DFT results

compound & space group & case & functional & remark & result \\
\hline
Cs6HfS4 & P63mc & - & r2SCAN+rVV10 & - & largest atomic moment 0.05 μB; magnetisation 0.00 T; size of the spin polarisation at Fermi level 0.00 % \\
BaGa$_2$O$_4$ & Pmmn, orthorhombic & temperature: 300, mass of: Ga, mass: 52.0 & Boltzmann equation in PET-OMat, on a structure that the potential relaxed and DFT didn't, with Ga's mass set to 52 & - & share of the lattice thermal conductivity that is tunnelling between modes at 300 K by the Boltzmann equation in a learned potential, with one element's mass changed 15.11 %; share of the heat-carrying phonons' scattering that is by four-phonon collisions at 300 K by the Boltzmann equation in a learned potential, with one element's mass changed 6.4 %; free path beyond which half of the heat is carried at 300 K by the Boltzmann equation in a learned potential, with one element's mass changed 14.2 nm; lattice thermal conductivity along a at 300 K by the Boltzmann equation in a learned potential, with one element's mass changed 3.90 W/(m K); lattice thermal conductivity along b at 300 K by the Boltzmann equation in a learned potential, with one element's mass changed 3.65 W/(m K); lattice thermal conductivity along c at 300 K by the Boltzmann equation in a learned potential, with one element's mass changed 3.88 W/(m K) \\
Ca$_2$FeIrO$_6$(110) slab & P2$_1$/c, monoclinic & - & DFT-r2SCAN & may be polar & surface energy 1.37 J/m² \\
Cu2ZnGeSe2S2 & Pmn21 & - & DFT-r2SCAN & - & volume 20.1 Å³ per atom \\